Q: What does LAK on r2SCAN geometries give for an O atom (bonded to 2 In and 2 Zn; 3.61 Å from the defect) at interstitial H (charge +1; as a hydroxyl; nearest metals Zn at 2.2 Å, Zn at 2.3 Å, In at 2.4 Å, Zn at 2.8 Å and In at 2.9 Å) in a-InZnO (In:Zn = 1:1) (remark: such values missed their lab check; a learned potential made the glass; the sign means little, as η is near 1)?
A: The electric quadrupole coupling constant C_Q of the O-17 nucleus is -1.36 MHz.

Q: What does HSE06 on r2SCAN geometries give for an O atom (bonded to 3 In and 1 Ga at 1.86 to 2.31 Å) in amorphous In-Ga oxide (In:Ga = 1:1) (defect-free, quenched sample 2) (remark: such values missed their lab check; a learned potential made the glass)?
A: The electric quadrupole coupling constant C_Q of the O-17 nucleus is -1.80 MHz.